Calculated properties

Al3In3WO12 in R3, No. 146 / WC / calculated electronic band gap 2.8 eV